Calculated properties

When AlGa2NiRu2Ti3 (space group #38) is calculated with DFT-PBEsol, the ΔEf is -0.6 eV per atom.
When OsS2Br12 (space group C2/m) (at 1 GPa) is calculated with r2SCAN+rVV10, the largest atomic spin magnetic moment is 1.281 μ_B.
When Mg2Zn3S5 (magnesium zinc sulfide) (space group #44) is calculated with DFT-r2SCAN, the electron band mass is 0.23 mₑ.
We ran DFT-r2SCAN on In2Ba3As2P2 (space group #8) (-1.5% equibiaxial strain in (001)) and found that its volume per atom is 30 A^3/atom.
When K2Na4I5Cl (space group #12) is calculated with DFT-HSE06, the electron band mass is 0.32 mₑ.
We ran BLYP on the W-Co compound WCo (space group #51) and found that its volume per atom is 14 A^3/atom.
We ran MACE-MPA-0 (machine-learned potential) on Ga2SiSe (space group #39) and found that its speed of sound (shear waves, polycrystal) is 2.178 km/s and its Debye temperature derived from elastic moduli is 253.2 K.
When the Mn-Au-Ag compound MnAu6Ag2 (space group #12) ((100) biaxial strain, ε∥ = +2.4%, ε⊥ = 0) is calculated with MGGAC, the net magnetic moment μ is 0.5 μ_B/atom.
When Ta2GaC (space group R-3m) is calculated with PBEsol+SOC, the D(E) averaged from about 0.2 eV below to about 0.2 eV above EF is 0.472 states/eV per atom and the Fermi-surface average of vF is 4.754 10⁵ m/s.
When MnVB6 (manganese vanadium boride) (space group #8) is calculated with DFT-r2SCAN, the lattice parameter a is 7.445 Å, the lattice parameter b is 2.957 Å, the lattice constant c is 5.843 Å, the density ρ is 4.710 g/cm3, the mean nearest-neighbour distance is 1.820 Å and the interaxial angle β in the conventional cell is 110.6 degrees.
We ran GW (G0W0 from r2SCAN) on Ga2In2Te3Se3 (space group #8) and found that its computed band gap Eg is 1.2 eV.
When SrWF6 (space group Fm-3m) (started as Fm-3m) is calculated with vdW-DF-cx, the volume per atom is 21 A^3/atom.
We ran DFT-r2SCAN on Fe4Co3MnB4 (space group Amm2) and found that its volume per atom is 9 A^3/atom.
When Sn4S3Te (space group #38) ((100) biaxial strain, ε∥ = +1.6%, ε⊥ = 0) is calculated with DFT-r2SCAN, the mean nearest-neighbour distance is 2.787 Å, the shortest S nearest-neighbour distance is 2.715 Å and the maximum first-shell S–neighbour separation r_max is 3.411 Å.
We ran PET-OMat-S (machine-learned potential) on Mg3HgZn3S7 (magnesium mercury zinc sulfide) (space group #160) and found that its lowest ω_opt(Γ) (< 0 if imaginary) is 22.32 cm-1.
We ran DFT-PBEsol on Zn4S3Se (space group #156) and found that its ΔEf is -0.8 eV per atom.